InHF2 (P63/mmc) was studied in hybrid DFT (HSE06), where its mean electron mass equals 0.57 m_e.
Within EV93, Ba1 Mg3 O6 Sr2 (No. 5) (+4.5% shear deformation between [100] and [010]) is found to have a mean electron mass of 0.44 m_e.
Within r2SCAN+rVV10, C6H6BrN (No. 11) (pressurized to 6 GPa) is found to have a mean electron mass of 2.52 m_e.
trigonal silver fulminate (AgNCO) was studied in r2SCAN+D3(BJ), where its mean electron mass equals 1.63 m_e.